First-principles data

Calculations on W2SeTe3 (P-6m2) (P3m1 order with 15% unlike pairs) with PET-OMat-S+D3(BJ) (machine-learned potential) yield an E_f of -0.2 eV atom⁻¹.